Simulation summary

Q: What does r2SCAN meta-GGA give for interstitial O in ThW2Al20 (Fd-3m)?
A: The binding energy of one added O atom is 3.99 eV, the volume that one added O atom takes up is 6.0 Å³ and the change of the cell's net moment with one O atom added is 0.00 μB.